Computed values

## 4H-SiC, Ti(i), lowest-energy configuration for each charge state
hybrid DFT (HSE06) results
remark: the spin is unsure; not checked against measurements
defect level E(+1/0) − E_v, hydrostatic strain with ΔV/V₀ = -1.5%: 2.714 eV
defect level E(+1/0) − E_v, hydrostatic strain with ΔV/V₀ = +1.5%: 2.700 eV
thermodynamic transition level ε(+1/0) relative to the valence band maximum under -2% biaxial strain in the (001) plane: 2.726 eV
thermodynamic transition level ε(+1/0) relative to the valence band maximum under +2% biaxial strain in the (001) plane: 2.487 eV
CTL (+1/0) from the valence band edge at -1% strain, [100] uniaxial loading, most favourable orientation: 2.614 eV
CTL (+1/0) from the valence band edge at +1% strain, [100] uniaxial loading, most favourable orientation: 2.589 eV

## monoclinic HfO2 (space group P21/c), Mg on Hf's site next to N on O's site, in its lowest form at each charge
hybrid DFT (HSE06) results
remark: the supercell may bias an open shell's anisotropy; not checked against measurements
defect level E(+2/+1) − E_v, hydrostatic strain with ΔV/V₀ = -1.5%: 1.968 eV
defect level E(+2/+1) − E_v, hydrostatic strain with ΔV/V₀ = +1.5%: 2.053 eV
thermodynamic transition level ε(+2/+1) relative to the valence band maximum under +2% biaxial strain in the (001) plane: 1.988 eV
(+2/+1) charge transition level above the VBM at -1% strain under uniaxial stress along [100]: 2.065 eV
(+2/+1) charge transition level above the VBM at +1% strain under uniaxial stress along [100]: 1.944 eV